First-principles data

Q: What does HSE give for trigonal Nb₅Mo₄(101̄0) (P3̄m1, #164) (film thickness 7.8 Å)?
A: The theoretical energy gap is 0.0 eV.

Task: estimate the HSE12 result for rhombohedral K₃Cu₃P₂ (R3̄m, #166).
Answer: theoretical largest gap near E_F 2.308 eV and theoretical energy gap between occupied and unoccupied states 2.308 eV

Task: estimate the GGA-PBEsol result for monoclinic HfMoPt₄Si₆ (Pm, #6).
Answer: density of states within about 0.4 eV of the Fermi energy 0.275 states/eV per atom

Task: estimate the GGA-PBEsol result for a neutral vacant cobalt site in tetragonal SmCoSb₂ (P4/nmm, #129) (32-atom host supercell).
Answer: density of states within about 0.4 eV of the Fermi energy 2.376 states/eV per atom, spin polarization around the Fermi energy 74.06 %, total magnetic moment per cell 49.3 Bohr magnetons and maximum local spin moment 5.559 Bohr magnetons

Q: What does HSE give for a film with its surfaces parallel to the (112̄0) planes of CaNiSi₂ (ca. 8 Å thick, in the ordered crystal's own setting, outermost Ca sites occupied by Sr)?
A: The work function φ is 3.4 eV.

Q: What does vdW-DF2 give for L12 Pt3Sn (Pm-3m)?
A: The density of states within about 0.4 eV of the Fermi energy is 0.413 states/eV per atom.

Task: estimate the PET-OMat-S (machine-learned potential) result for a neutral In-on-Rh antisite in Rh6In3B2Sn2 (P-62m) (26-atom cell, from the pure elements).
Answer: defect formation energy 1.7 eV

Q: What does r²SCAN give for Pd substituting for Rh in Ir5Rh (Amm2) (1 in 6)?
A: The density of states within about 0.4 eV of the Fermi energy is 1.230 states/eV per atom.

Q: What does HSE give for a niobium-for-rhodium substitution in rhombohedral PdRhSe₃ (R3̄, #148) (1/6 substitution) (remark: doubtful: it includes the strain energy of another functional's geometry)?
A: The ΔE_sub is -0.3 eV.

Q: What does r²SCAN give for tetragonal Pd₄AuZn₅(1 1 0) (P4/mmm, #123) (film thickness 8.1 Å) (remark: doubtful)?
A: The density of states within about 0.2 eV of the Fermi energy is 0.402 states/eV per atom.

Task: estimate the GGA-PBEsol result for an aluminum-for-boron substitution in rhombohedral MnB₂TiO₆ (R3̄, #148) (12.5% Al doping).
Answer: total magnetic moment per cell 20 Bohr magnetons and maximum local spin moment 4.177 Bohr magnetons

Q: What does HSE give for tetragonal CoPdNi₂(1 0 0) (I4̄m2, #119) (film thickness 7.1 Å) (remark: doubtful: it includes the strain energy of another functional's geometry)?
A: The specific surface energy is 1.3 J m⁻².

Q: What does RS-DDH give for monoclinic AgNCO (P2₁/m, #11)?
A: The theoretical largest gap near E_F is 5.537 eV and the theoretical energy gap between occupied and unoccupied states is 5.537 eV.

Q: What does PBEsol+SOC give for the (11-20) surface of VS (P-6m2) (6.2 Å film)?
A: The specific surface energy is 1.6 J m⁻².

Task: estimate the r²SCAN result for monoclinic AuAsTe(0 1 0) (Cm, #8) (film thickness 6.0 Å).
Answer: E_vac − E_CBM 4.9 eV

Q: What does GGA-PBEsol give for tetragonal VZnGa₂(1 0 0) (I4̄m2, #119) (film thickness 3.6 Å) (remark: doubtful: the cells may be in different spin or electronic states, so their differences needn't come from the stated change)?
A: The work function φ is 4.3 eV.

Q: What does r2SCAN+rVV10 give for trigonal TiMo₂Se₂Te₄ (P3m1, #156)?
A: The theoretical energy gap between occupied and unoccupied states is 0.000 eV.

Task: estimate the HSE result for monoclinic Bi₃AsSe₂ (C2/c, #15) (remark: doubtful: it includes the strain energy of another functional's geometry).
Answer: formation enthalpy -0.1 eV atom⁻¹

Task: estimate the r²SCAN result for a mercury-for-indium substitution (14-fold site) in tetragonal LaY₂In₃ (P4/mmm, #123) (1/12 substitution).
Answer: density of states within about 0.4 eV of the Fermi energy 0.582 states/eV per atom

Q: What does PBEsol+D3(BJ) give for the (100) surface of In2AlAs2Sb (I-4m2) (10.8 Å film)?
A: The ionization energy is 4.7 eV.

Task: estimate the HSE result for monoclinic Fe₅Mn₂Ni₅ (C2/m, #12).
Answer: density of states within about 0.4 eV of the Fermi energy 0.297 states/eV per atom, spin polarization around the Fermi energy -34.34 % and maximum local spin moment 3.682 Bohr magnetons

Task: estimate the DFT-LDA result for a selenium-for-phosphorus substitution (site 2 of 2) in trigonal Al₂NP (P3m1, #156) (1/8 substitution) (remark: doubtful).
Answer: total magnetic moment per cell 0.000 Bohr magnetons and maximum local spin moment 0.000 Bohr magnetons

Q: What does DFT-LDA give for tetragonal V₇Si(1 0 0) (I4/mmm, #139) (film thickness 10.5 Å)?
A: The work function φ is 5.0 eV.

Q: What does rigid-ion Morse (force field) give for monoclinic ZrGe₃O₈ (P2, #3)?
A: The Voigt–Reuss–Hill shear modulus is 122.0 GPa, the polycrystalline Young's modulus (Hill) is 317.6 GPa, the mixing energy relative to GeO₂ and ZrO₂ in the Pbcn structure is 23.25 meV/atom, the Poisson's ratio from the Hill-averaged bulk and shear moduli is 0.302, the polycrystalline P-wave velocity is 8.485 km s⁻¹ and the shear sound speed (polycrystalline) is 4.521 km s⁻¹.

Task: estimate the GGA-PBEsol result for the (10-10) surface of PdAuSb2 (P-3m1) (11.1 Å film).
Answer: work function φ 4.6 eV

Task: estimate the r2SCAN+D3(BJ) result for P substituting for S (site 3 of 3) in In7GaSe5S3 (P3m1) (1 in 12).
Answer: theoretical largest gap near E_F 0.408 eV and theoretical energy gap between occupied and unoccupied states 0.030 eV

Task: estimate the GGA-PBEsol result for the (110) surface of TiCo2Sn (P4/mmm) (8.7 Å film).
Answer: work function φ 4.4 eV

Q: What does HSEsol give for monoclinic Cd₃Hg₂Se₂Te₃(0 1 0) (Cm, #8) (film thickness 9.0 Å)?
A: The E_vac − E_CBM is 4.1 eV.

Q: What does rVV10 give for a neutral Al vacancy (12-fold site) in AgGa4Al3 (P-1) (32-atom cell, from the pure elements) (remark: doubtful: it includes the strain energy of another functional's geometry)?
A: The defect formation energy is -0.1 eV.

Task: estimate the GGA-PBEsol result for a tantalum-for-gadolinium substitution in anti-ThCr2Si2-type Gd₂BiO₂ (25% Ta doping).
Answer: density of states within about 0.4 eV of the Fermi energy 0.757 states/eV per atom, spin polarization around the Fermi energy -54.29 %, total magnetic moment per cell 20.84 Bohr magnetons and maximum local spin moment 6.806 Bohr magnetons

Task: estimate the BEEF-vdW result for tetragonal Sr₂Zn₃Ga₄Si (P4̄m2, #115).
Answer: density of states within about 0.4 eV of the Fermi energy 0.339 states/eV per atom

Q: What does r2SCAN+rVV10 give for a tellurium-for-zinc substitution in tetragonal Cu₂ZnSnS₄ (I4̄, #82) (1/4 substitution) (remark: doubtful: it includes the strain energy of another functional's geometry)?
A: The ΔE_sub is 3.8 eV.